Computed values

At the DFT (PBEsol) level, Cs2PtC2 (P-3m1) shows a computed lowest direct band-gap energy E_dir of 1.212 eV. At the DFT (PBEsol) level, NbBiAlLiO6 (Pm, no. 6) shows a computed lowest direct band-gap energy E_dir of 2.872 eV. At the HSE06@PBE level, cubic perovskite calcium hafnate shows a computed lowest direct band-gap energy E_dir of 5.910 eV. According to r²SCAN0, AlBNP (P-6m2) (remark: doubtful: the k-mesh, or the interpolation on it, may be too coarse) has a computed lowest direct band-gap energy E_dir of 2.058 eV. According to HSE06@PBE, LuGaO3 (Imm2, no. 44) has a computed lowest direct band-gap energy E_dir of 5.089 eV. At the HSE03 level, Sn2TiSSe5 (P3m1, no. 156) (under uniaxial strain of +3% in the [11-20] direction) shows a computed lowest direct band-gap energy E_dir of 0.689 eV. At the WC level, LaBa2SbO6 (C2/m, no. 12) shows a computed lowest direct band-gap energy E_dir of 3.438 eV. According to DFT-LDA, Bi3AsO7 (P-1, no. 2) (-0.5% equibiaxial strain in (001)) has a computed lowest direct band-gap energy E_dir of 2.053 eV.